When an O atom (bonded to 1 In, 1 Ga and 1 Zn at 1.82 to 2.07 Å) in a-InGaZnO (In:Ga:Zn = 3:2:1) (pristine structure from quench run 7) is calculated with LAK on r²SCAN geometries (remark: such values missed their lab check; a learned potential made the glass), the ¹⁷O QCC (C_Q) is 5.63 MHz.

We ran LAK on r²SCAN geometries on an O atom (bonded to 3 In; 2.93 Å from the defect) at an O vacancy with one H 3.9 Å away (charge +1; as H on metal; the missing O was bonded to 1 In and 3 Zn; the metals nearest to the vacant site are Zn at 2.0 Å, Zn at 2.1 Å, Zn at 2.4 Å, In at 2.5 Å and In at 3.0 Å) in a-InGaZnO (In:Ga:Zn = 3:1:1) (remark: such values missed their lab check; a learned potential made the glass) and found that its ¹⁷O QCC (C_Q) is 4.22 MHz.

We ran r2SCAN meta-GGA on an O atom (bonded to 4 In; 2.80 Å from the defect) at an O vacancy holding one H (charge +1; as H on metal; the missing O was bonded to 3 In; nearest metals In at 1.7 Å, In at 2.0 Å, In at 3.3 Å, Zn at 3.5 Å and In at 3.6 Å) in amorphous indium-zinc oxide (2:1 In:Zn) (remark: such values missed their lab check; a learned potential made the glass; includes a lasting rearrangement of the glass) and found that its ¹⁷O QCC (C_Q) is 2.31 MHz and its quadrupolar asymmetry parameter ηQ is 0.22.

When an O atom (bonded to 1 In, 1 Ga and 2 Zn; 3.32 Å from the defect) at an O vacancy holding two H (charge +2; as one H on metal and a hydroxyl; the missing O was bonded to 2 In and 1 Zn; nearest metals In at 1.8 Å, Zn at 2.5 Å, Zn at 2.7 Å, In at 2.8 Å and Zn at 3.2 Å) in a-InGaZnO (In:Ga:Zn = 2:1:2) is calculated with LAK on r²SCAN geometries (remark: such values missed their lab check; a learned potential made the glass; the structure isn't a minimum in HSE06; includes a lasting rearrangement of the glass), the ¹⁷O QCC (C_Q) is 1.65 MHz.

When an O atom (bonded to 4 In; 3.38 Å from the defect) (the higher in coupling of 2 such) at interstitial H (charge +1; as a hydroxyl; nearest metals Zn at 2.4 Å, In at 2.6 Å, In at 2.7 Å, In at 3.0 Å and In at 3.1 Å) in amorphous indium-zinc oxide (5:1 In:Zn) is calculated with LAK on r²SCAN geometries (remark: such values missed their lab check; a learned potential made the glass; the sign means little, as η is near 1), the ¹⁷O QCC (C_Q) is 1.65 MHz.

When an O atom (neighbours Ga at 1.84 Å (which has 4 O), Ga at 1.88 Å (4 O), In at 2.15 Å (4 O); 3.6 Å from the defect) at an O vacancy holding one H (charge -1; as H on metal; the missing O was bonded to 1 In and 2 Ga; nearest metals Ga at 1.4 Å, Ga at 1.6 Å, In at 2.4 Å, Ga at 2.8 Å and Ga at 3.4 Å) in amorphous indium-gallium oxide (1:5 In:Ga) is calculated with r2SCAN meta-GGA (remark: such values missed their lab check; a learned potential made the glass; metals trap two of the electrons, and in HSE06 such forms are almost never as stable as charge +1), the ¹⁷O QCC (C_Q) is 5.20 MHz and the quadrupolar asymmetry parameter ηQ is 0.87.

When an O atom (bonded to 3 In and 1 Ga at 1.90 to 2.29 Å) in amorphous indium-gallium oxide (1:1 In:Ga) (pristine structure from quench run 7) is calculated with LAK on r²SCAN geometries (remark: such values missed their lab check; a learned potential made the glass), the ¹⁷O QCC (C_Q) is 1.91 MHz.

We ran r2SCAN meta-GGA on an O atom (bonded to 2 Ga and 1 Zn; 2.28 Å from the defect) at an O vacancy with one H 2.4 Å away (charge -1; as H on metal; the missing O was bonded to 2 Ga and 1 Zn; the metals nearest to the vacant site are Zn at 1.4 Å, Ga at 1.4 Å, Ga at 2.0 Å, Zn at 3.4 Å and Zn at 3.7 Å) in amorphous InGaZnO₄ cooled from the melt at 3 K/ps (remark: such values missed their lab check; a learned potential made the glass; it may ionize in a larger cell; metals trap two of the electrons, and in HSE06 such forms are almost never as stable as charge +1) and found that its ¹⁷O QCC (C_Q) is -6.37 MHz and its quadrupolar asymmetry parameter ηQ is 0.78.

When an O atom (bonded to 2 In, 1 Ga and 1 Zn; 3.51 Å from the defect) at interstitial H (charge +1; as a hydroxyl; nearest metals Ga at 2.4 Å, Ga at 2.5 Å, Ga at 2.6 Å, In at 2.8 Å and Zn at 2.8 Å) in a-InGaZnO (In:Ga:Zn = 2:3:1) is calculated with LAK on r²SCAN geometries (remark: such values missed their lab check; a learned potential made the glass), the ¹⁷O QCC (C_Q) is 5.32 MHz.

When an O atom (bonded to 1 In, 1 Ga and 2 Zn at 1.85 to 2.17 Å) (the lower in coupling of 2 such) in a-InGaZnO (In:Ga:Zn = 5:1:3) (pristine structure from quench run 5) is calculated with r²SCAN with semicore states (remark: such values missed their lab check; a learned potential made the glass), the ¹⁷O QCC (C_Q) is -2.72 MHz.

When an O atom (bonded to 4 Zn; 2.82 Å from the defect) at an O vacancy holding two H (charge +2; as one H on metal and a hydroxyl; the missing O was bonded to 1 Ga and 3 Zn; nearest metals Ga at 1.7 Å, Zn at 2.1 Å, Zn at 2.3 Å, Zn at 2.9 Å and Ga at 3.4 Å) in amorphous gallium-zinc oxide (1:2 Ga:Zn) is calculated with HSE06 on r²SCAN geometries (remark: such values missed their lab check; a learned potential made the glass; the sign means little, as η is near 1), the ¹⁷O QCC (C_Q) is 1.30 MHz.

When an O atom (bonded to 4 Zn; 3.91 Å from the defect) at an O vacancy holding one H (charge -1; as H on metal; the missing O was bonded to 1 Ga and 3 Zn; nearest metals Ga at 1.6 Å, Zn at 1.8 Å, Zn at 2.1 Å, Zn at 2.7 Å and Ga at 3.2 Å) in amorphous gallium-zinc oxide (1:5 Ga:Zn) is calculated with HSE06 on r²SCAN geometries (remark: such values missed their lab check; a learned potential made the glass; metals trap two of the electrons, and in HSE06 such forms are almost never as stable as charge +1), the ¹⁷O QCC (C_Q) is -2.19 MHz.

When an O atom (bonded to 2 Ga and 1 Zn; to 2 Ga and 2 Zn without the defect; 3.12 Å from the defect) at an O vacancy (charge +2; the missing O was bonded to 1 Ga and 3 Zn; nearest metals Ga at 2.2 Å, Zn at 2.7 Å, Zn at 2.8 Å, Zn at 2.8 Å and Zn at 3.1 Å) in amorphous gallium-zinc oxide (1:1 Ga:Zn) is calculated with r2SCAN meta-GGA (remark: such values missed their lab check; a learned potential made the glass; includes a lasting rearrangement of the glass), the ¹⁷O QCC (C_Q) is 6.09 MHz and the quadrupolar asymmetry parameter ηQ is 0.54.

When an O atom (bonded to 1 In and 3 Ga; 3.54 Å from the defect) at interstitial H (charge +1; as a hydroxyl; nearest metals Ga at 2.5 Å, In at 2.9 Å, In at 2.9 Å, Ga at 3.0 Å and Ga at 3.2 Å) in amorphous In-Ga oxide (In:Ga = 1:2) is calculated with r2SCAN meta-GGA (remark: such values missed their lab check; a learned potential made the glass; the structure isn't a minimum in HSE06), the ¹⁷O QCC (C_Q) is 3.46 MHz and the quadrupolar asymmetry parameter ηQ is 0.38.

When an O atom (bonded to 2 Ga and 1 Zn; 2.70 Å from the defect) at an O vacancy holding one H (charge -1; as H on metal; the missing O was bonded to 2 Ga and 1 Zn; nearest metals Ga at 1.5 Å, Ga at 1.5 Å, Zn at 2.1 Å, Zn at 3.5 Å and Zn at 3.6 Å) in a-InGaZnO (In:Ga:Zn = 1:4:1) is calculated with HSE06 on r²SCAN geometries (remark: such values missed their lab check; a learned potential made the glass; metals trap two of the electrons, and in HSE06 such forms are almost never as stable as charge +1), the ¹⁷O QCC (C_Q) is 6.06 MHz.

When an O atom (bonded to 2 In and 1 Ga; 3.52 Å from the defect) at interstitial H (charge -1; as H on metal; nearest metals Ga at 1.8 Å, In at 1.9 Å, Ga at 2.5 Å, Ga at 2.9 Å and Ga at 3.1 Å) in amorphous indium-gallium oxide (2:1 In:Ga) is calculated with HSE06 on r²SCAN geometries (remark: such values missed their lab check; a learned potential made the glass; usually not the lowest form at this charge), the ¹⁷O QCC (C_Q) is 5.41 MHz.

We ran LAK on r²SCAN geometries on an O atom (bonded to 1 In and 2 Ga at 1.86 to 2.25 Å) in amorphous In-Ga-Zn oxide (In:Ga:Zn = 1:2:1) (defect-free, quenched sample 7) (remark: such values missed their lab check; a learned potential made the glass) and found that its ¹⁷O QCC (C_Q) is 5.32 MHz.

When an O atom (bonded to 1 Ga and 2 Zn; 3.13 Å from the defect) at an O vacancy (charge 0; the missing O was bonded to 2 Ga and 1 Zn; nearest metals Ga at 1.5 Å, Ga at 1.6 Å, Zn at 1.6 Å, Zn at 3.7 Å and Ga at 3.8 Å) in amorphous gallium-zinc oxide (2:1 Ga:Zn) is calculated with HSE06 on r²SCAN geometries (remark: such values missed their lab check; a learned potential made the glass; the sign means little, as η is near 1), the ¹⁷O QCC (C_Q) is -5.30 MHz.

When an O atom (bonded to 1 In and 3 Zn; 3.89 Å from the defect) at an O vacancy holding one H (charge -1; as H on metal; the missing O was bonded to 4 In; nearest metals In at 1.5 Å, In at 2.1 Å, In at 2.2 Å, In at 2.5 Å and Zn at 3.7 Å) in a-InGaZnO (In:Ga:Zn = 5:1:6) is calculated with LAK on r²SCAN geometries (remark: such values missed their lab check; a learned potential made the glass; it may ionize in a larger cell; metals trap two of the electrons, and in HSE06 such forms are almost never as stable as charge +1), the ¹⁷O QCC (C_Q) is -1.84 MHz.

We ran HSE06 on r²SCAN geometries on an O atom (bonded to 4 In; 2.92 Å from the defect) at an O vacancy holding one H (charge +1; as H on metal; the missing O was bonded to 3 In and 1 Ga; nearest metals Ga at 1.9 Å, In at 2.3 Å, In at 2.5 Å, In at 2.8 Å and In at 3.5 Å) in a-InGaZnO (In:Ga:Zn = 10:1:1) (remark: such values missed their lab check; a learned potential made the glass) and found that its ¹⁷O QCC (C_Q) is 2.47 MHz.

When an O atom (neighbours Zn at 1.87 Å (which has 3 O), Zn at 1.96 Å (4 O), Zn at 1.97 Å (5 O), In at 2.26 Å (5 O); 2.96 Å from the defect) at an O vacancy (charge +2; the missing O was bonded to 1 Ga and 2 Zn; nearest metals Zn at 2.4 Å, Zn at 2.5 Å, Ga at 3.0 Å, Zn at 3.1 Å and Ga at 3.3 Å) in a-InGaZnO (In:Ga:Zn = 1:1:2) is calculated with LAK on r²SCAN geometries (remark: such values missed their lab check; a learned potential made the glass), the ¹⁷O QCC (C_Q) is 2.35 MHz and the quadrupolar asymmetry parameter ηQ is 0.56.

We ran r²SCAN with semicore states on an O atom (bonded to 2 In and 2 Zn at 1.99 to 2.18 Å) in amorphous indium-zinc oxide (1:2 In:Zn) (pristine structure from quench run 6) (remark: such values missed their lab check; a learned potential made the glass) and found that its ¹⁷O QCC (C_Q) is 2.75 MHz.

We ran HSE06 on r²SCAN geometries on an O atom (bonded to 4 In; 2.54 Å from the defect) at an O vacancy with one H 2.0 Å away (charge -1; as H on metal; the missing O was bonded to 3 In and 1 Zn; the metals nearest to the vacant site are Zn at 1.5 Å, In at 2.0 Å, In at 2.3 Å, In at 2.8 Å and In at 3.0 Å) in amorphous indium-zinc oxide (1:1 In:Zn) (remark: such values missed their lab check; a learned potential made the glass; it may ionize in a larger cell; metals trap two of the electrons, and in HSE06 such forms are almost never as stable as charge +1; the sign means little, as η is near 1) and found that its ¹⁷O QCC (C_Q) is -2.28 MHz.

When an O atom (bonded to 4 In; 3.43 Å from the defect) at two interstitial H from a split H2 (charge 0; as one H on metal and a hydroxyl; the metals nearest to either H are In at 1.9 Å, In at 2.4 Å, Ga at 2.4 Å, In at 2.5 Å and In at 2.9 Å) in amorphous In-Ga oxide (In:Ga = 3:1) is calculated with r2SCAN meta-GGA (remark: such values missed their lab check; a learned potential made the glass), the ¹⁷O QCC (C_Q) is -3.08 MHz and the quadrupolar asymmetry parameter ηQ is 0.29.

We ran HSE06 on r²SCAN geometries on an O atom (bonded to 3 In and 1 Zn; 3.18 Å from the defect) at an O vacancy holding one H (charge +1; as H on metal; the missing O was bonded to 2 In and 1 Ga; nearest metals Ga at 1.7 Å, In at 2.4 Å, In at 2.6 Å, In at 3.3 Å and In at 3.6 Å) in a-InGaZnO (In:Ga:Zn = 4:1:1) (remark: such values missed their lab check; a learned potential made the glass; the sign means little, as η is near 1) and found that its ¹⁷O QCC (C_Q) is -3.06 MHz.

We ran LAK on r²SCAN geometries on an O atom (bonded to 2 Ga and 1 Zn; 3.97 Å from the defect) at an O vacancy holding one H (charge +1; as H on metal; the missing O was bonded to 1 Ga and 3 Zn; nearest metals Zn at 1.8 Å, Zn at 2.0 Å, Zn at 2.3 Å, Ga at 2.9 Å and Zn at 3.4 Å) in a-InGaZnO (In:Ga:Zn = 2:1:3) (remark: such values missed their lab check; a learned potential made the glass) and found that its ¹⁷O QCC (C_Q) is 4.56 MHz.

We ran r2SCAN meta-GGA on an O atom (bonded to 2 In and 2 Zn; 3.28 Å from the defect) at an O vacancy holding two H (charge 0; as two H on metals; the missing O was bonded to 4 Zn; nearest metals Zn at 1.7 Å, Zn at 2.0 Å, Zn at 2.5 Å, Zn at 3.1 Å and Zn at 3.4 Å) in amorphous indium-zinc oxide (1:3 In:Zn) (remark: such values missed their lab check; a learned potential made the glass; includes a lasting rearrangement of the glass; the sign means little, as η is near 1) and found that its ¹⁷O QCC (C_Q) is -1.65 MHz and its quadrupolar asymmetry parameter ηQ is 0.92.

When an O atom (bonded to 3 Ga; 2.44 Å from the defect) at an O vacancy (charge +2; the missing O was bonded to 3 Ga; nearest metals Ga at 1.4 Å, Ga at 2.0 Å, Ga at 2.3 Å, Ga at 2.7 Å and Ga at 3.3 Å) in amorphous Ga2O3 is calculated with HSE06 on r²SCAN geometries (remark: such values missed their lab check; a learned potential made the glass), the ¹⁷O QCC (C_Q) is 6.43 MHz.

When an O atom (bonded to 2 Ga and 1 Zn; 2.67 Å from the defect) at an O vacancy holding one H (charge +1; as H on metal; the missing O was bonded to 3 Ga; nearest metals Ga at 1.6 Å, Ga at 1.9 Å, Ga at 2.3 Å, Ga at 3.2 Å and Ga at 3.6 Å) in amorphous gallium-zinc oxide (5:1 Ga:Zn) is calculated with LAK on r²SCAN geometries (remark: such values missed their lab check; a learned potential made the glass; includes a lasting rearrangement of the glass), the ¹⁷O QCC (C_Q) is 4.98 MHz.

We ran r2SCAN meta-GGA on an O atom (bonded to 2 Ga and 1 Zn; 3.13 Å from the defect) at an O vacancy holding one H (charge -1; as H on metal; the missing O was bonded to 1 Ga and 3 Zn; nearest metals Zn at 1.7 Å, Ga at 1.8 Å, Zn at 2.1 Å, Zn at 2.1 Å and Ga at 3.4 Å) in a-InGaZnO (In:Ga:Zn = 1:3:6) (remark: such values missed their lab check; a learned potential made the glass; it may ionize in a larger cell; metals trap two of the electrons, and in HSE06 such forms are almost never as stable as charge +1) and found that its ¹⁷O QCC (C_Q) is 5.07 MHz and its quadrupolar asymmetry parameter ηQ is 0.55.